Simulation summary

We ran r2SCAN meta-GGA on orthorhombic La<sub>4</sub>O<sub>2</sub>S<sub>12</sub>Ti<sub>5</sub> (Amm2) and found that its theoretical electronic band gap is 0.16 eV.
We ran r2SCAN meta-GGA on tetragonal F<sub>4</sub>Fr<sub>2</sub>H (P4/mmm) and found that its ab-plane hole mass is 23 m₀.
When K2AgCoF6 (P-1) is calculated with r2SCAN+U, the principal component of the electric field gradient at the potassium site is -1.45 ×10²¹ V/m², the EFG asymmetry parameter η at the K site is 0.15, the magnitude of the K quadrupole coupling constant is 2.11 MHz, the highest NQR transition frequency for K is 1.06 MHz, the principal component of the electric field gradient at the silver site is 1.15 ×10²¹ V/m² and the EFG asymmetry parameter η at the Ag site is 0.57.
We ran r2SCAN meta-GGA on rhombohedral AgAu<sub>4</sub>SiZn<sub>2</sub> (R-3m) and found that its real part of the dielectric constant at a wavelength of 633 nm is -20 and its imaginary part of the dielectric function at 633 nm is 15.
When monoclinic C<sub>4</sub>Nb<sub>2</sub>Sc<sub>3</sub> (C2/m) is calculated with r2SCAN meta-GGA, the perceptual lightness L* is 71, the CIELAB a* (+ red, − green) is 1, the CIE 1976 b* coordinate is 6 and the CIELAB chroma is 6.
When monoclinic MoO<sub>7</sub>TeZn<sub>2</sub> (P2<sub>1</sub>) is calculated with r2SCAN meta-GGA, the number of 3d electrons per zinc atom in filled states is 9.9, the DOS-weighted average of E − E<sub>VBM</sub> over occupied Zn 3d states is -3.92 eV, the number of 4d electrons per molybdenum atom in filled states is 3.4, the DOS-weighted average of E − E<sub>VBM</sub> over occupied Mo 4d states is -3.94 eV, the number of 5s electrons per tellurium atom in filled states is 1.4 and the DOS-weighted average of E − E<sub>VBM</sub> over occupied Te 5s states is -7.68 eV.
We ran r2SCAN meta-GGA on FrK5F6 (C2/m) and found that its m*<sub>h</sub> (2° off [10−1]) is 12 m₀ and its m*<sub>h</sub> (2° off [101]) is 26 m₀.
When trigonal Ga<sub>3</sub>W<sub>2</sub>Zn<sub>9</sub> (P-3m1) is calculated with r2SCAN meta-GGA, the plasma frequency is 4.28 eV, the square root of the mean-square Fermi velocity is 6.98 ×10⁵ m/s, the product of resistivity and mean free path is 19.4 ×10⁻¹⁶ Ω m², the lowest free-carrier plasma energy is 4.24 eV, the largest principal plasma frequency is 4.34 eV and the product of resistivity and electron mean free path along the most favourable axis is 18.8 ×10⁻¹⁶ Ω m².
We ran r2SCAN meta-GGA on tetragonal HfPdTi<sub>2</sub> (P4mm) and found that its Fermi-level DOS projected onto Hf 5d orbitals (per eV per Hf atom) is 0.88, its Fermi-level DOS projected onto Ti 3d orbitals (per eV per Ti atom) is 1.04 and its Fermi-level DOS projected onto Pd 4d orbitals (per eV per Pd atom) is 0.19.
When orthorhombic BiGaMg (Pnma) is calculated with r2SCAN+rVV10, the mean Bader effective charge Q<sub>B</sub> of Mg is 1.51 e, the mean Bader effective charge Q<sub>B</sub> of Ga is -0.07 e and the mean Bader effective charge Q<sub>B</sub> of Bi is -1.43 e.
When orthorhombic BiPd<sub>3</sub> (Pmmn) is calculated with r2SCAN meta-GGA, the imaginary dielectric function ε<sub>2</sub> (interband only) at 3 eV is 13 and the imaginary dielectric function ε<sub>2</sub> (interband only) at 5 eV is 6.5.
We ran r2SCAN meta-GGA on Y4AsP2S (P2/m) and found that its perceptual lightness L* is 61, its CIELAB a* (+ red, − green) is -1, its CIE 1976 b* coordinate is -4 and its CIELAB chroma is 5.